First-principles data

Sr3Cu4Al2 (C2/m) / r2SCAN / bare Drude plasma energy: 3.54 eV / minimum unscreened plasma energy over polarizations: 1.82 eV / lowest-energy plasmon: 3.17 eV / width of the transparent region above the plasmon frequency: 0.00 eV / −ε_1/ε_2 at 633 nm: 0.94 / solar energy absorption of an opaque layer: 34 %
Ca2Ag3Ga2 (C2/m) / r2SCAN / bare Drude plasma energy: 4.17 eV / minimum unscreened plasma energy over polarizations: 2.75 eV / lowest-energy plasmon: 11.39 eV / −ε_1/ε_2 at 633 nm: 0.88 / solar energy absorption of an opaque layer: 32 % / visible light transmittance of a 10 nm film: 33 %